First-principles data

Within r²SCAN, the (113) keatite SiO<sub>2</sub> surface (remark: may be polar) is found to have a surface energy γ of 1.90 J m⁻². In the lab, SiO2 (amorphous) shows a mean surface energy of 0.259 J/m² (296 K, heat of solution). Within r²SCAN, the (311) PdF2-type CoF<sub>2</sub> surface is found to have a surface energy γ of 0.73 J m⁻². Within r²SCAN, the (10-11) ZnInF<sub>3</sub> surface [P6<sub>3</sub>/mmc] is found to have a surface energy γ of 0.29 J m⁻². the (411) Na<sub>4</sub>Eu(CN<sub>2</sub>)<sub>3</sub> surface [Im-3m] was studied in r²SCAN (remark: may be polar), where its surface energy γ equals 0.68 J m⁻².